formula, system, functional, remark, isotropic ⁹¹Zr HFCC [MHz]
baddeleyite (ZrO₂), "nitrogen-yttrium pair (N_O–Y_Zr), charge +3, spin 1/2, on the O site with 3 Zr at a mean 2.09 Å, about C1 symmetry, nucleus: Zr with 7 O at 2.02 to 2.35 Å, 3.15 Å from the atom with the most spin", r2SCAN on HSE06 geometries, the isotropic part is numerically unsure by about 3 MHz; the isotropic part lacks core polarization; in a test radical the isotropic part was over 25% off the all-electron value, -14.3